First-principles data

DFT-r2SCAN run on Cs₂CdPdCl₆ (Fm-3m) finished: V/N = 27.6 Å3/atom
r2SCAN+rVV10 run on KOH·4H₂O (P1), no spin finished: density ρ = 1.74 g/cm³, cohesive energy (E_coh) = 3.57 eV/atom
DFT-r2SCAN run on Li₅NiOF₅ (P4/mmm) finished: density ρ = 3.41 g/cm³, cohesive energy (E_coh) = 4.43 eV/atom
PBEsol, at 300 K with vibrations run on Th5Pt2In4 (Pbam) finished: atomic volume at room temperature with phonon contributions (PBEsol) = 25.98 Å3/atom
DFT-r2SCAN run on Li3ScS3 (P63mc) finished: V/N = 16.4 Å3/atom
DFT-r2SCAN run on CaThF₅ (P2₁2₁2₁) finished: net magnetization = 0.00 μ_B/atom
DFT-r2SCAN run on KNaO (P4/nmm) finished: ΔHf = -1.28 eV/atom
DFT-r2SCAN run on Mn(OH)3·H2O (Pc) finished: largest site-resolved magnetic moment = 3.30 μ_B, net magnetization = 0.00 T, energy by which FM order is favored over the best competing order = -4 meV per magnetic atom
r2SCAN+rVV10 run on K₂Co(CO₃)₂ (C2/m) finished: calculated VBM–CBM gap = 1.64 eV
r2SCAN+rVV10 run on YAc3Te6 (R-3c), gap: HSE06, wavelength: 589, thickness: 500 finished: calculated Kane energy at the minimum direct band gap = 0.14 eV
r2SCAN+rVV10 run on Cs₄BiSbCl₁₂ (R-3m) finished: density ρ = 3.81 g/cm³, energy above the lowest-energy combination of other phases = 12 meV atom⁻¹, cohesive energy (E_coh) = 3.07 eV/atom
DFT-PBE run on Nb₅SiB₂ (I4/mcm) finished: V/N = 14.3 Å3/atom